{"formula": "intermetallic PtAgCuAl5", "sg": "P3m1, trigonal", "xc": "HSE06", "density of states N(E) averaged over approximately E_F ± 0.2 eV [states/eV per atom]": 0.197}
{"formula": "Y3B (yttrium boride)", "sg": "R-3m, rhombohedral", "xc": "SG4", "heat of formation [eV per atom]": 0.1}
{"formula": "intermetallic Au5In4Bi", "sg": "P3m1, trigonal", "xc": "vdW-DF-C09", "density of states N(E) averaged over approximately E_F ± 0.2 eV [states/eV per atom]": 0.368}
{"formula": "TlMgSbBr6", "sg": "P-31m", "xc": "r2SCAN0", "calculated E_g [eV]": 2.9}
{"formula": "MgZn4Se5", "sg": "I4/mmm", "xc": "PBEsol", "heat of formation [eV per atom]": -0.6}
{"formula": "intermetallic Sc8VCu2", "sg": "C2/m, monoclinic", "xc": "PBEsol", "mean atomic volume [Å³ per atom]": 20}
{"formula": "Se4TeZn5", "sg": "P3m1, trigonal", "xc": "SevenNet-l3i5 (machine-learned potential)", "mean atomic volume [Å³ per atom]": 25}
{"formula": "FeRh2S4", "sg": "P-1", "case": "+2% uniaxial strain along [001]", "xc": "PBEsol", "density of states N(E) averaged over approximately E_F ± 0.4 eV [states/eV per atom]": 0.527, "largest local spin magnetic moment μ_spin [μ_B]": 1.108, "ΔE vs. the undeformed cell [meV/atom]": 1.913, "uniaxial stress (tension positive) [GPa]": 2.362}